DFT results

formula & symmetry & system & theory & remark & result \\
\hline
slab model of the monoclinic ZrO$_2$ (110) surface (P21/c, free-standing, 8 cation layers) & - & 1 × (O → NH) per face per cell, cell area 39 Å² & one-shot HSE06 on r2SCAN+rVV10 orbitals and geometries & this method missed its lab check; sensitive to the arrangement of H; the k-mesh can miss a band edge & depth of the bulk valence band maximum below the average of the two surface vacuum levels 6.55 eV \\
otherwise H-covered Ge(110) & - & band of the symmetric P-H stretch of PH2 bonded to Ge (one mode per cell) at the reacting site after the step PH3(g) → PH2* + H* (at two bonded surface atoms (bare Ge and bare Ge)), 1.4 nm² cell & PBEsol & not checked against measurements; the product may have lower forms & infrared intensity I$_⊥$ (per cell, field perpendicular to the surface plane) 0.3 km/mol \\
clean (100) facet of TiN & - & ordered monolayer of the alkyne C14H26 (R-C≡CH → RCC* + ½ H2, R = dodecyl), 3.2 molecules/nm², 2 per cell & BEEF-vdW on rev-vdW-DF2 geometries & this kind of calculation missed its lab check; such changes were mostly too negative & coating-induced work function change 0.82 eV \\
CdSe & P63mc & Be on Cd's site at the I2 stacking fault on (0001), charge 0, relative to its site in the bulk & HSE06 on r2SCAN geometries (VASP) & not checked against measurements & site energy ΔE in a cubic stacking environment, 0.4 Å from the centre of the planar defect towards the cation-terminated face -0.008 eV; relative defect energy ΔE at a cubic (k) site 3.1 Å from the fault mid-plane towards the anion-polar face -0.014 eV \\
reaction Ni(CH$_3$N(CH$_3$)CHCH(CH$_3$)O)* → Ni* + CH$_3$N(CH$_3$)CHCH(CH$_3$)O* on Ni/Si-terminated NiSi(111) & - & - & optB88-vdW//rev-vdW-DF2 & the same calculation in rev-vdW-DF2 missed its lab check & forward barrier E$_a$,fwd, referenced to the adsorbed reactant 0.75 eV \\
amorphous In-Ga-Zn oxide (In:Ga:Zn = 2:1:1) & - & O atom (neighbours Ga at 1.82 Å (which has 4 O), In at 2.12 Å (6 O), Zn at 2.14 Å (5 O); 3.02 Å from the defect) at an O vacancy holding one H (charge +1; as H on metal; the missing O was bonded to 2 In and 1 Ga; nearest metals In at 2.1 Å, In at 2.1 Å, Ga at 2.8 Å, Zn at 3.7 Å and Ga at 3.9 Å) & HSE06 on r2SCAN geometries & such values missed their lab check; a learned potential made the glass; includes a lasting rearrangement of the glass & NQCC C_Q for ¹⁷O -4.78 MHz; electric-field-gradient (EFG) asymmetry η 0.51 \\
gas-phase addition reaction of MoOCl$_4$ with H$_2$O giving Mo(OH)$_2$Cl$_4$ & - & - & transition-state theory with Eckart tunneling on PW6B95-D3(BJ)//ωB97X-D3(BJ) & not checked against measurements; may be far slower at low pressure & log₁₀[k$_∞$(100 °C)/(cm³ molec⁻¹ s⁻¹)] -29.3; log₁₀[k$_∞$(200 °C)/(cm³ molec⁻¹ s⁻¹)] -26.1; log₁₀[k$_∞$(300 °C)/(cm³ molec⁻¹ s⁻¹)] -23.8; log₁₀[k$_∞$(400 °C)/(cm³ molec⁻¹ s⁻¹)] -22.2 \\
cyclo[CH2CH2CH2CHCH] adsorbed on Si-terminated C49-TiSi2(021) (axes a < c < b) & - & - & detailed balance with unit sticking on r2SCAN+rVV10//rev-vdW-DF2 & the same calculation in rev-vdW-DF2 missed its lab check on binding energies & log₁₀ of the desorption rate coefficient in s⁻¹ at 200 °C 3.1; log₁₀ of the desorption rate coefficient in s⁻¹ at 300 °C 5.7; log₁₀ of the desorption rate coefficient in s⁻¹ at 400 °C 7.4 \\